| Crystal | Symmetry | Case | Method | Remark | Result |
|---|---|---|---|---|---|
| unsupported 8-cation-layer HfO2 (101) slab cleaved from the monoclinic P21/c phase | - | bare surfaces | one-shot HSE06 on r2SCAN+rVV10 orbitals and geometries | not checked against measurements; the k-mesh can miss a band edge | mean electron affinity χ of the two faces, referenced to the bulk conduction band minimum 1.29 eV |
| Me3Al on the unpassivated Cu2O(111) surface | - | adsorbed without dissociation, 0.81/nm² | ωB97M-V//r2SCAN+rVV10 | not checked against measurements; counts from the monomer, though the vapour can be largely dimers; at best metastable, as a reacted form is lower in r2SCAN+rVV10 | Ead (negative values indicate attraction to the surface) -2.63 eV |
| CO adsorbed on fluorinated rutile SnO2(110), with 4.7 terminal F and 4.7 bridging F per nm² | - | coverage 0.78 per nm², intact | r2SCAN+rVV10 | - | smallest interatomic distance between non-bonded adsorbate C and surface Sn atoms 3.65 angstrom; largest C-O bond length change upon adsorption -0.002 angstrom |
| C | Fd-3m | Vac(C)-mediated Sn(C) diffusion, path: the lowest for long-range travel, charge -2 | r²SCAN | depends on the cell's size | migration barrier 9.91 eV |
| Hf0.5Zr0.5O2 in the tetragonal P42/nmc structure with Pb replacing 9.38% of the cations, charge-balanced by vacancies on 4.69% of the O sites | - | fully relaxed, single Zr15Hf14Pb3O61 SQS | HSE06 on r2SCAN+rVV10 geometries | not checked against measurements; the tetragonal cell is distorted, and is tetragonal only on average | calculated energy band gap (counting any defect levels) 4.33 eV |
| TiSi | Pnma | migration of the carbon interstitial, parallel to [010], where diffusion is fastest | RPBE + harmonic transition-state theory on rescaled r2SCAN geometries and vibrations | not checked against measurements; reaching this path from the most stable site may cost more | common logarithm of the diffusion constant in m² s⁻¹ at 100 °C -25.8; common logarithm of the diffusion constant in m² s⁻¹ at 400 °C -17.3; common logarithm of the diffusion constant in m² s⁻¹ at 800 °C -13.3; diffusion Ea (local Arrhenius slope, 400 °C) 1.42 eV; log₁₀ of the diffusivity prefactor in m²/s at 400 °C -6.7 |
| Co6ZrGe6 | P6/mmm | r2SCAN-optimized geometry | PBEsol | - | average carrier speed at the Fermi level 3.52 ×10⁵ m/s |
| a-Al2O3/β-Ga2O3(-201) | - | Al atom (bonded to 5 O at 1.80 to 1.96 Å; 5.1 Å into the amorphous Al2O3 from the interface) in a stack | HSE06 | one small model of the interface; the glass has partly ordered | ground-state IAO charge of Al 1.33 e |
| gas-phase reaction AsH2(NiPr2) → AsH2 + NiPr2 | - | - | CCSD(T)//PBE0-D3(BJ) | not checked against measurements | bond dissociation enthalpy at 298 K 214.7 kJ/mol |
| the gas-phase dissociation SnI4 → SnI3 + I | - | - | CCSD(T)//ωB97X-D3(BJ) | not checked against measurements | bond dissociation energy at 0 K 2.24 eV |
| sinoite (Si2N2O) | - | interstitial hydrogen next to boron on the silicon site, charge -1, spin 1/2, about C1 symmetry, nucleus: B with 1 O at 1.48 Å and 3 N at 1.59 to 1.61 Å, part of the defect, 2.97 Å from the atom with the most spin | DD-PBE0 on HSE06 geometries | this charge is never the stable one | isotropic hyperfine parameter a for ¹¹B -0.46 MHz; A_dip(¹¹B) (A∥ = A_iso + 2A_dip) 0.86 MHz; boron-11 quadrupole coupling constant (QCC) 0.25 MHz; integrated spin magnetization in the atom's Voronoi volume 0.000 electrons |
| hexagonal wurtzite Al0.67Sc0.33N(0001) slab between the Ti-terminated (111) surfaces of two TiN electrodes shorted together | - | 8 cation planes thick, ordered alloy with zigzag chains of the rarer cation, rock-salt TiN strained to fit the film, abrupt single-domain model, with 2/3 N added for each outermost cation at its top interface, polarized toward the top interface | r2SCAN+rVV10 | not checked against measurements | mean out-of-plane polar cation–anion displacement δz in the bulk crystal 0.50 angstrom |